First-principles data

HISS+SOC predicts that cadmium monosulfide (space group P3m1) has a calculated smallest direct gap of 2.590 eV and a hole mass (harmonic mean over directions) of 0.465 m_e. In experiments on CdS (P63mc), the band gap is 2.4 eV (bulk) and the hole mass is 0.8 m_e (300 K).